Computed values

| compound | system | functional | remark | result |
|---|---|---|---|---|
| aminated monoclinic HfO2(001), with 3.8 bridging NH2 and 3.8 bridging OH per nm², after replacing 3.8 NH2 per nm² by Br | 1.05 nm² cell | r2SCAN+rVV10 | the starting surface has a lower form | mean net atomic charge (Bader) before modification, surface Hf that gains 1 added Br neighbors 2.66 e; mean Bader charge of surface Hf bonded to 1 added Br, after modification 2.65 e; mean interatomic distance, prior to modification, along the Hf–O back bonds that stay intact, for surface Hf binding 1 added Br 2.086 Å; d_bb(Hf–O), mean over intact back bonds, after modification, surface Hf bonded to 1 added Br 2.105 Å |
| Si(100)-(2×1), with one H on each dimer atom, after replacing 5.1 H per nm² by I | 1.18 nm² cell | r2SCAN+rVV10 | - | mean net atomic charge (Bader) before modification, surface Si that gains 1 added I neighbors 0.68 e; mean Bader charge of surface Si bonded to 1 added I, after modification 0.44 e; pre-modification average Si–Si back-bond distance (bonds that remain unbroken) at surface Si sites that bind 1 added I 2.373 Å; avg. Si-Si back bond length, modified surface, intact bonds, surface Si with 1 added I 2.377 Å |
| HF/a-Al₂O₃ (coverage 9.9 nm⁻², clean starting surface) | 1.11 nm² supercell | r2SCAN+rVV10 | a rebuilt layer, which a real surface needn't reach; one patch of a glass that a learned potential made; the slab may be too thin | ⟨q_Bader⟩ before modification, lifted surface Al bonded to 2 added F 2.57 e; average Bader atomic charge after the modification, for lifted surface Al bonded to 2 of the added F 2.62 e; ⟨d(Al–O)⟩ before modification (unbroken back bonds, lifted surface Al bound to 2 added F) 1.732 Å; Al–O bond length following modification, averaged over the intact back bonds of raised surface Al bonded to 2 added F 1.879 Å |
| fluorinated rutile SnO2(110), with 4.7 terminal F and 4.7 bridging F per nm², after replacing 0.8 O per nm² by 2 F each | 1.29 nm² cell | r2SCAN+rVV10 | a rebuilt layer, which a real surface needn't reach; sensitive to the slab's thickness | mean net atomic charge (Bader) before modification, surface Sn that gains 1 added F neighbors 2.65 e; mean Bader charge of surface Sn bonded to 1 added F, after modification 2.68 e; mean interatomic distance, prior to modification, along the Sn–O back bonds that stay intact, for surface Sn binding 1 added F 2.089 Å; d_bb(Sn–O), mean over intact back bonds, after modification, surface Sn bonded to 1 added F 2.073 Å |
| hydroxylated β-Ga₂O₃(010) (5.8 terminal and 5.8 bridging OH/nm²) after adsorption of 4.4 HCl/nm² | 1.37 nm² supercell | r2SCAN+rVV10 | - | mean net atomic charge (Bader) before modification, surface O that gains 1 added H neighbors -1.26 e; mean Bader charge of surface O bonded to 1 added H, after modification -1.26 e |
| initially clean monoclinic ZrO₂(1̄11) with 5.3 HF per nm² adsorbed | 1.33 nm² supercell | r2SCAN+rVV10 | a rebuilt layer, which a real surface needn't reach | ⟨q_Bader⟩ before modification, lifted surface O bonded to 2 added H -1.32 e; average Bader atomic charge after the modification, for lifted surface O bonded to 2 of the added H -1.26 e; ⟨d(O–Zr)⟩ before modification (unbroken back bonds, lifted surface O bound to 2 added H) 2.174 Å; O–Zr bond length following modification, averaged over the intact back bonds of raised surface O bonded to 2 added H 2.277 Å |
| hydroxylated low-quartz SiO₂(0001) with 9.7 × 10^14 cm⁻² geminal silanols, after adsorbing 5.6 × 10^14 cm⁻² HCl | 1.44 nm² supercell | r2SCAN+rVV10 | - | mean net atomic charge (Bader) before modification, surface Si that gains 1 added Cl neighbors 3.35 e; mean Bader charge of surface Si bonded to 1 added Cl, after modification 3.29 e; mean interatomic distance, prior to modification, along the Si–O back bonds that stay intact, for surface Si binding 1 added Cl 1.620 Å; d_bb(Si–O), mean over intact back bonds, after modification, surface Si bonded to 1 added Cl 1.614 Å |
| surface-hydroxylated bixbyite Y₂O₃(111) (3.1 × 10¹⁴ bridging OH/cm²) after HF uptake of 1.0 × 10¹⁴ cm⁻² | 1.94 nm² supercell | r2SCAN+rVV10 | - | mean net atomic charge (Bader) before modification, surface Y that gains 1 added F neighbors 2.21 e; mean Bader charge of surface Y bonded to 1 added F, after modification 2.25 e; mean interatomic distance, prior to modification, along the Y–O back bonds that stay intact, for surface Y binding 1 added F 2.315 Å; d_bb(Y–O), mean over intact back bonds, after modification, surface Y bonded to 1 added F 2.355 Å |
| Br-covered Cu(111) at a coverage of 6.1 Br atoms/nm², starting from the clean surface | 0.66 nm² supercell | r2SCAN+rVV10 | - | mean net atomic charge (Bader) before modification, surface Cu that gains 1 added Br neighbors -0.03 e; mean Bader charge of surface Cu bonded to 1 added Br, after modification 0.12 e; pre-modification average Cu–Cu back-bond distance (bonds that remain unbroken) at surface Cu sites that bind 1 added Br 2.513 Å; avg. Cu-Cu back bond length, modified surface, intact bonds, surface Cu with 1 added Br 2.511 Å |
| initially bare InP(110), after adsorbing 8.2 H per nm² | 1.47 nm² cell | r2SCAN+rVV10 | - | mean net atomic charge (Bader) before modification, surface In that gains 1 added H neighbors 0.87 e; mean Bader charge of surface In bonded to 1 added H, after modification 1.01 e; mean interatomic distance, prior to modification, along the In–P back bonds that stay intact, for surface In binding 1 added H 2.512 Å; d_bb(In–P), mean over intact back bonds, after modification, surface In bonded to 1 added H 2.563 Å |
| a-Si₃N₄ with mixed NH₂/NH termination (restructured, HCl uptake of 1.7 molecules nm⁻²) | 1.16 nm² supercell | r2SCAN+rVV10 | a rebuilt layer, which a real surface needn't reach; one patch of a glass that a learned potential made | ⟨q_Bader⟩ before modification, lifted surface Si bonded to 1 added Cl 3.19 e; average Bader atomic charge after the modification, for lifted surface Si bonded to 1 of the added Cl 3.17 e; ⟨d(Si–N)⟩ before modification (unbroken back bonds, lifted surface Si bound to 1 added Cl) 1.715 Å; Si–N bond length following modification, averaged over the intact back bonds of raised surface Si bonded to 1 added Cl 1.726 Å |
| initially clean TiN(100) after adsorption of 11.2 Cl atoms per nm² | 0.71 nm² supercell | r2SCAN+rVV10 | a rebuilt layer, which a real surface needn't reach | mean net atomic charge (Bader) before modification, surface Ti that gains 1 added Cl neighbors 1.84 e; mean Bader charge of surface Ti bonded to 1 added Cl, after modification 1.99 e; mean interatomic distance, prior to modification, along the Ti–N back bonds that stay intact, for surface Ti binding 1 added Cl 2.092 Å; d_bb(Ti–N), mean over intact back bonds, after modification, surface Ti bonded to 1 added Cl 2.130 Å |
| AlN(10-10), with one NH2 on each top Al and one H on each top N, after adsorbing 6.5 HCl per nm² | 0.93 nm² supercell | r2SCAN+rVV10 | - | mean net atomic charge (Bader) before modification, surface N that gains 1 added H neighbors -1.55 e; mean Bader charge of surface N bonded to 1 added H, after modification -1.47 e |
| 4H-SiC(0001), with one H on each top Si atom, after adsorbing 8.1 H per nm² | 0.98 nm² cell | r2SCAN+rVV10 | a rebuilt layer, which a real surface needn't reach; on the hexagonally stacked one of this polytype's two terraces | ⟨q_Bader⟩ before modification, lifted surface C bonded to 2 added H -2.89 e; average Bader atomic charge after the modification, for lifted surface C bonded to 2 of the added H -0.77 e |
| initially bare Si0.5Ge0.5(100), with buckled dimers (p(2×2)), after adsorbing 3.3 F per nm² | 1.23 nm² supercell | r2SCAN+rVV10 | one random arrangement of the alloy | mean net atomic charge (Bader) before modification, surface Si that gains 1 added F neighbors 0.03 e; mean Bader charge of surface Si bonded to 1 added F, after modification 0.99 e; bond distance before modification, averaged over the intact back bonds to the Ge and Si neighbors of surface Si that goes on to bind 1 added F 2.382 Å; ⟨d⟩ after modification (intact back bonds to Ge and Si, surface Si with 1 added F) 2.421 Å |
| initially bare Pt(110), after adsorbing 13.8 Cl per nm² | 0.87 nm² cell | r2SCAN+rVV10 | a rebuilt layer, which a real surface needn't reach; its electronic state is in doubt; r2SCAN+rVV10's magnetism here may be an artefact | mean net atomic charge (Bader) before modification, surface Pt that gains 1 added Cl neighbors -0.02 e; mean Bader charge of surface Pt bonded to 1 added Cl, after modification 0.17 e; pre-modification average Pt–Pt back-bond distance (bonds that remain unbroken) at surface Pt sites that bind 1 added Cl 2.736 Å; avg. Pt-Pt back bond length, modified surface, intact bonds, surface Pt with 1 added Cl 2.760 Å |
| clean (100) surface of MgO following HF adsorption to a coverage of 0.7 molecules/nm² | 1.41 nm² supercell | r2SCAN+rVV10 | - | mean net atomic charge (Bader) before modification, surface O that gains 1 added H neighbors -1.74 e; mean Bader charge of surface O bonded to 1 added H, after modification -1.60 e; mean interatomic distance, prior to modification, along the O–Mg back bonds that stay intact, for surface O binding 1 added H 2.103 Å; d_bb(O–Mg), mean over intact back bonds, after modification, surface O bonded to 1 added H 2.203 Å |
| H-covered Ir(100) at a coverage of 20.4 H atoms/nm², starting from the clean surface | 1.18 nm² supercell | r2SCAN+rVV10 | - | mean net atomic charge (Bader) before modification, surface Ir that gains 3 added H neighbors -0.06 e; mean Bader charge of surface Ir bonded to 3 added H, after modification 0.14 e; pre-modification average Ir–Ir back-bond distance (bonds that remain unbroken) at surface Ir sites that bind 3 added H 2.673 Å; avg. Ir-Ir back bond length, modified surface, intact bonds, surface Ir with 3 added H 2.704 Å |
| H-covered Pd(111) at a coverage of 15.3 H atoms/nm², starting from the clean surface | 0.79 nm² supercell | r2SCAN+rVV10 | its electronic state is in doubt; r2SCAN+rVV10's magnetism here may be an artefact | mean net atomic charge (Bader) before modification, surface Pd that gains 3 added H neighbors -0.04 e; mean Bader charge of surface Pd bonded to 3 added H, after modification 0.10 e; pre-modification average Pd–Pd back-bond distance (bonds that remain unbroken) at surface Pd sites that bind 3 added H 2.754 Å; avg. Pd-Pd back bond length, modified surface, intact bonds, surface Pd with 3 added H 2.765 Å |
| a rearranged form of hydroxylated hexagonal La2O3(0001), with OH, after adsorbing 1.7 HCl per nm² | 1.20 nm² cell | r2SCAN+rVV10 | a rebuilt layer, which a real surface needn't reach | mean net atomic charge (Bader) before modification, surface O that gains 1 added H neighbors -1.38 e; mean Bader charge of surface O bonded to 1 added H, after modification -1.36 e; mean interatomic distance, prior to modification, along the O–La back bonds that stay intact, for surface O binding 1 added H 2.553 Å; d_bb(O–La), mean over intact back bonds, after modification, surface O bonded to 1 added H 2.590 Å |
| initially clean RuAl(110) after adsorption of 16.0 Cl atoms per nm² | 1.00 nm² supercell | r2SCAN+rVV10 | a rebuilt layer, which a real surface needn't reach; r2SCAN+rVV10's magnetism here may be an artefact | mean net atomic charge (Bader) before modification, surface Ru that gains 2 added Cl neighbors -1.83 e; mean Bader charge of surface Ru bonded to 2 added Cl, after modification -1.00 e; mean interatomic distance, prior to modification, along the Ru–Al back bonds that stay intact, for surface Ru binding 2 added Cl 2.577 Å; d_bb(Ru–Al), mean over intact back bonds, after modification, surface Ru bonded to 2 added Cl 2.598 Å |
| Cl-covered Al(111) at a coverage of 7.3 Cl atoms/nm², starting from the clean surface | 0.83 nm² supercell | r2SCAN+rVV10 | a rebuilt layer, which a real surface needn't reach | mean net atomic charge (Bader) before modification, surface Al that gains 1 added Cl neighbors 0.01 e; mean Bader charge of surface Al bonded to 1 added Cl, after modification 0.37 e; pre-modification average Al–Al back-bond distance (bonds that remain unbroken) at surface Al sites that bind 1 added Cl 2.835 Å; avg. Al-Al back bond length, modified surface, intact bonds, surface Al with 1 added Cl 2.831 Å |
| mixed H/I-terminated Ge(111), made from the one-H-per-top-Ge-atom surface by replacing 2.4 H per nm² with I | 1.25 nm² supercell | r2SCAN+rVV10 | - | mean net atomic charge (Bader) before modification, surface Ge that gains 1 added I neighbors 0.31 e; mean Bader charge of surface Ge bonded to 1 added I, after modification 0.24 e; pre-modification average Ge–Ge back-bond distance (bonds that remain unbroken) at surface Ge sites that bind 1 added I 2.438 Å; avg. Ge-Ge back bond length, modified surface, intact bonds, surface Ge with 1 added I 2.442 Å |
| HBr/a-InGaZnO₄ (coverage 7.7 nm⁻², clean starting surface) | 1.16 nm² supercell | r2SCAN+rVV10 | a rebuilt layer, which a real surface needn't reach; one patch of a glass that a learned potential made | ⟨q_Bader⟩ before modification, lifted surface In bonded to 3 added Br 1.84 e; average Bader atomic charge after the modification, for lifted surface In bonded to 3 of the added Br 1.56 e; ⟨d(In–O)⟩ before modification (unbroken back bonds, lifted surface In bound to 3 added Br) 2.001 Å; In–O bond length following modification, averaged over the intact back bonds of raised surface In bonded to 3 added Br 2.126 Å |